* Ti2FeRh [Fm-3m]: PBEsol cell volume per atom 13.5 Å³/atom
* CoRhWMo [Pmmm, no. 47], 1:1 superlattice: BEEF-vdW (remark: doubtful: it includes the strain energy of another functional's geometry) ΔE_f -0.02 eV per atom
* Cu₂NaKSe₂ [P-3m1, no. 164]: r2SCAN θ_D from the mean sound velocity 280.4 K
* Pb₂Pd₂SeS [Pc, no. 7], 2:2 superlattice: MACE-MPA-0 (machine-learned potential) (remark: doubtful: it relaxed to a cell whose proportions differ from the given one's by over 8%) Voigt–Reuss–Hill shear modulus 15.25 GPa, isotropic Young's modulus in the Voigt–Reuss–Hill (VRH) scheme 42.17 GPa, max. Γ phonon freq. (computed cell) 216.1 cm⁻¹, Voigt-Reuss-Hill Poisson ratio ν_VRH 0.383, polycrystalline longitudinal sound velocity 2.958 km s⁻¹, transverse elastic wave velocity in the polycrystal 1.290 km s⁻¹